Simulation summary

r2SCAN+U gives ι-Ce₇O₁₂ a C_abs/V of a small sphere in water (400–700 nm) of 0.44 μm²/μm³ and a C_abs/V of a small sphere in water (700–1350 nm) of 0.64 μm²/μm³.